formula & space group & system & theory & remark & specific surface energy [J/m²] \\
\hline
Pd$_8$Al(0 0 1) surface & I4/mmm & 5.8 Å thick film & DFT-PBEsol & - & 1.95 \\
Rh$_2$Co$_3$Ni(11$\bar{2}$0) surface & P3m1 & 3.9 Å thick film & SevenNet-0 (machine-learned potential) & - & 2.21 \\
ScRhAs(10$\bar{1}$0) surface & P$\bar{6}$2m & 5.7 Å thick film & HSE03 & doubtful: it includes the strain energy of another functional's geometry & 1.70 \\
ZrNi2Ge3 & I4/mmm & (001) surface, 11.9 Å film & rev-vdW-DF2 & doubtful: it includes the strain energy of another functional's geometry & 1.28 \\
MgYPt$_2$Si$_2$(11$\bar{2}$0) surface & P$\bar{3}$m1 & 10.5 Å thick film & MACE-MPA-0 (machine-learned potential) & - & 1.24 \\
L12 NbRu$_3$(3 1 1) surface & Pm$\bar{3}$m & 4.6 Å thick film & PET-MAD-S 1.6 (machine-learned potential) & - & 2.71 \\
CoNiSi$_2$(0 1 0) surface & Pmc2$_1$ & 17.3 Å thick film & DFT-PBEsol & - & 3.29 \\
TiTa2Si2 & P4/mbm & (100) surface, 13.2 Å film & r2SCAN+SOC & doubtful: it includes the strain energy of another functional's geometry & 2.98 \\
Ca$_4$Au$_2$Ge(10$\bar{1}$1) surface & R$\bar{3}$m & 4.3 Å thick film & r2SCAN+rVV10 & doubtful: it includes the strain energy of another functional's geometry & 0.84 \\
Pd$_8$Cu$_3$(0 0 1) surface & C2/m & 9.4 Å thick film & DFT-PBEsol & - & 2.07 \\
RhNi$_3$Al$_4$(1 1 0) surface & P4/mmm & 10.2 Å thick film & r2SCAN+rVV10 & - & 2.05 \\
CaInBr$_3$(1 1 0) surface & Cmcm & 8.0 Å thick film & PET-OMat-S (machine-learned potential) & - & 0.17 \\